{"formula": "RbGe2SiP3", "sg": "Pmc21", "xc": "the study of doping limits (r²SCAN, against HSE06's band edges)", "E_pin(p-type) − E_VBM [eV]": 1.08, "n-type doping limit below the conduction band minimum [eV]": 1.09, "doping limit (lesser of n-type and p-type) [eV]": 1.08}
{"formula": "Hg3S2F2", "sg": "I213", "xc": "DFT-HSE06", "calculated min. direct gap [eV]": 3.40}
{"formula": "LiZnAlS3", "sg": "P2_1", "xc": "DFT-r2SCAN", "calculated energy gap [eV]": 3.85}
{"formula": "Sc3ZrGaSi2Te", "sg": "Cmcm", "case": "element: Sc", "xc": "DFT-r2SCAN", "mean Sc 2p3/2 core-level shift due to screening [eV]": 0.09}
{"formula": "iridium", "sg": "C2/m", "xc": "a learned potential, on slabs that it relaxed and DFT didn't", "area-weighted surface energy of the Wulff shape (MLIP-relaxed slabs, no DFT relaxation) [J/m^2]": 2.52, "area fraction of the dominant facet family in the Wulff shape (MLIP-relaxed slabs, no DFT relaxation) [%]": 39, "equilibrium morphology flatness from MLFF-optimised slabs without DFT re-optimisation": 1.64, "equilibrium morphology elongation (slabs optimised with an ML potential, not with DFT)": 1.01, "sphericity of the equilibrium crystal shape from slabs relaxed with a machine-learning potential rather than DFT": 0.86}
{"formula": "HgZnSnGeP4", "sg": "I-4", "xc": "DD-r²SCANH with spin-orbit coupling", "DD-r²SCANH direct–fundamental gap difference Eg,dir − Eg [eV]": 0.00}
{"formula": "CaAl3", "sg": "Cmcm", "xc": "DFT-r2SCAN", "mean atomic volume [Å3/atom]": 20.9}
{"formula": "double perovskite Ba2CaIrO6", "xc": "DFT-r2SCAN", "magnetisation μ0M [T]": 0.00}
{"formula": "Nb4PtZn2", "sg": "Cmmm", "case": "(112) surface", "xc": "DFT-r2SCAN", "specific surface energy [J/m^2]": 2.31}
{"formula": "NiZr8As4Te8", "sg": "R-3m", "case": "compare: mixture", "xc": "PBEsol against the same mixture relaxed again", "PBEsol decomposition energy ΔE_decomp (compound minus competing-phase mixture) [meV atom⁻¹]": 23}
{"formula": "Sr3BiCuTi3O12", "sg": "Cc", "xc": "DFT-r2SCAN", "mean atomic volume [Å3/atom]": 11.9}
{"formula": "Ca7Mn8AsTe8O48", "sg": "P1", "xc": "r²SCAN+U", "mean atomic volume [Å3/atom]": 12.4}